First-principles data

Q: What does HSE give for YScNb2O8 [P2]?
A: The maximum zone-centre vibrational frequency of the computational cell is 830.7 cm-1.